Computed values

Task: estimate the PET-OMat-S (machine-learned potential) result for ordered Zr$_{0.5}$Hf$_{0.5}$Si$_2$ [F222].
Answer: K$_0$ 123 GPa

Q: What does GW (G0W0 from PBE) give for wurtzite BeTe [P63mc]?
A: The computed smallest valence-to-conduction band gap at the same k-point is 3.724 eV.
Experimentally, BeTe (zinc blende, F-43m) has a smallest direct gap of 4.1 eV (300 K, optical reflection).

Task: estimate the PBEsol result for CsSnI$_2$Br perovskite [P4/mmm] (-0.75% uniaxial strain along [100]) (remark: doubtful: the gap is so narrow that the bands may be crossed or inverted).
Answer: computed bandgap energy 0.04 eV
Experimentally, unstrained CsSnI2Br (phase not stated) has an optical gap of 1.37 eV (Tauc plot).

Task: estimate the PBEsol result for the scandium manganese antimonide ScMn$_2$Sb$_2$ [P$\bar{3}$m1].
Answer: density of states within about 0.2 eV of the Fermi energy 0.784 states/eV per atom and largest local magnetic moment (spin contribution) 3.252 μB

Task: estimate the LDA result for ilmenite-type MgGeO$_3$.
Answer: VRH shear modulus G 107.4 GPa, aggregate Young's modulus Y (VRH) 269.7 GPa, elastic stiffness constant C$_{11}$ 379.1 GPa, elastic stiffness constant C$_{12}$ 139.9 GPa, elastic stiffness constant C$_{13}$ 82.85 GPa and elastic stiffness constant C$_{33}$ 306.1 GPa

Task: estimate the WC result for the Lu-In-Zn compound Lu$_2$In$_3$Zn$_3$ [Pmm2] (remark: doubtful).
Answer: density of states within about 0.2 eV of the Fermi energy 0.417 states/eV per atom

Q: What does PET-MAD-S 1.6 (machine-learned potential) give for In2NAs [Cm]?
A: The ΔE$_f$ is -0.07 eV atom⁻¹.

Q: What does LDA give for the Co-Ni-Sn compound CoNi$_3$Sn$_8$ [P4/mmm]?
A: The volume is 19.1 Å^3/atom.